DFT results

* HfSnGe2O8 (C2/m): DFT-PBEsol formation energy -2.18 eV/atom
* CdGaPSe (#160): DFT-PBEsol formation energy -0.41 eV/atom
* intermetallic Ti<sub>3</sub>Co<sub>3</sub>RuAl (#20): PET-OMat-S (machine-learned potential) formation energy -0.56 eV/atom
* intermetallic Mg<sub>5</sub>RhCu (#123): DFT (LDA) formation energy -0.13 eV/atom
* manganese aluminum germanide (MnAl<sub>6</sub>Ge<sub>2</sub>) (#189): DFT (r2SCAN) formation energy 0.02 eV/atom
* Hf2C (P-3m1): DFT (r2SCAN) formation energy -0.76 eV/atom
* Li<sub>2</sub>Ba<sub>7</sub>Cd<sub>2</sub>P<sub>12</sub>O<sub>40</sub> (#2): DFT-PBEsol formation energy -2.58 eV/atom
* Ti<sub>3</sub>GeN<sub>2</sub> (#194): DFT-PBEsol formation energy -1.56 eV/atom